{"compound": "α-cristobalite SiO2(101) with 4.9 single silanols per nm²", "system": "band of the O-H stretch of weakly hydrogen-bonded OH bonded to Si (the higher in wavenumber of 2 such; 2 modes per cell) at the reacting site before the step O-H* + InMe3 → O-InMe2* + CH4, 1.6 nm² cell", "method": "rev-vdW-DF2", "remark": "such values missed their lab check in r2SCAN+rVV10", "intensity-weighted band center in the harmonic approximation [cm^-1]": 3622}